Computed values

We ran DFT-HSE06 on MnCoPbF$_{6}$ in R3 and found that its theoretical least direct gap is 4.67 eV, its density is 5.20 g/cm³ and its energy above competing phases is 51 meV/atom.